Simulation summary

MoAsF6 [R-3] by WC (remark: doubtful: it includes the strain energy of another functional's geometry) => ΔEf -2.07 eV per atom
WSb₄ [C2/c] by LDA => calculated energy gap 0.00 eV
FeCr₃S₄ [I4̄2m] by PBEsol (remark: doubtful) => ΔEf -0.36 eV per atom
Ag3CuAl4 [Pmmm] by r2SCAN (remark: doubtful: two programs disagree under PBEsol) => refractive index at 193 nm 0.915